DFT results

HISS run on BaAg2SiSe2Te2 [Fmm2], (110) surface, 7.3 Å film finished: ionization energy = 6.1 eV
r²SCAN+rVV10 run on monoclinic InGa5TeSe5 [Cm], 2D form, 2 ML (remark: doubtful) finished: ionization energy = 5.6 eV
vdW-DF run on trigonal Al2BPAs2 [P3m1], (11-20) surface plane, 9.4 Å thin film finished: ionization energy = 4.9 eV
vdW-DF-C09 run on tetragonal hafnium orthosilicate [I41/amd], (110) surface plane, 9.3 Å thin film finished: ionization energy = 7.8 eV
WC run on monoclinic scandium sesquisulfide [C2/c], (010) surface plane, 10.8 Å thin film finished: ionization energy = 5.8 eV
r²SCAN+D3(BJ) run on Ba2Pt3 [Cmce], (110) surface, 4.9 Å film finished: ionization energy = 3.1 eV
HISS run on RbTlCdSe2 [C2/m], (010) surface, 6.6 Å film finished: ionization energy = 4.6 eV
DFT-r2SCAN run on orthorhombic H2MnOCl2 [Pnma], (100) surface plane, 8.9 Å thin film finished: ionization energy = 6.0 eV
r²SCAN+D3(BJ)-ATM run on rhombohedral BaOsF6 [R-3], (11-20) surface plane, 3.7 Å thin film finished: ionization energy = 5.3 eV
r²SCAN+rVV10 run on BaCaZnP2 [Cmc21], (100) surface, 8.3 Å film finished: ionization energy = 3.5 eV
DFT-HSE06 run on AcOH [F-43m], (110) surface, 6.2 Å film finished: ionization energy = 4.7 eV
DFT-r2SCAN run on orthorhombic Li2RuSnO6 [Pnn2], (100) surface plane, 9.8 Å thin film finished: ionization energy = 6.2 eV
r²SCAN+rVV10 run on GaAl4P2Sb3 [Cm], (010) surface, 6.2 Å film finished: ionization energy = 5.4 eV
HSE06+D3(BJ) run on monoclinic N2SI2 [P21/c], 2D form, 2 ML finished: ionization energy = 6.2 eV
TM run on orthorhombic BaNCOI [Pnma], (001) surface plane, 5.9 Å thin film finished: ionization energy = 6.5 eV
TASK run on orthorhombic IrPTe [Pbca], (001) surface plane, 18.3 Å thin film finished: ionization energy = 4.8 eV
HISS run on cubic RbKNaSb [F-43m], (110) surface plane, 5.8 Å thin film finished: ionization energy = 2.1 eV
DFT-PBEsol run on tetragonal ordered MgS0.5Se0.5 [I-42d], (110) surface plane, 6.1 Å thin film finished: ionization energy = 6.0 eV
DFT-PBEsol run on trigonal KIrS2 [P-3m1], (11-20) surface plane, 3.7 Å thin film finished: ionization energy = 3.3 eV
DFT (LDA) run on monoclinic ordered HfSSe0.6Te0.4 [Cm], 2D form, 2 ML (remark: doubtful) finished: ionization energy = 5.2 eV
rVV10 run on rhombohedral cadmium(II) iodide [R-3m], 2D form, 2 ML finished: ionization energy = 6.4 eV
DFT-PBEsol run on ZrBrCl, 2D form (remark: doubtful) finished: ionization energy = 4.0 eV
HISS run on CuHgInTe3 [Cm], (010) surface, 8.9 Å film finished: ionization energy = 5.5 eV
vdW-DF2 run on tetragonal Al2SbBi [I-42d], (110) surface plane, 8.8 Å thin film finished: ionization energy = 4.6 eV